DFT results

Formula	Symmetry	Method	Remark	Magnetization M [μB per atom]
TlPrTe2 (thallium praseodymium telluride)	R-3m	r²SCAN+rVV10	4f moments left out	0.0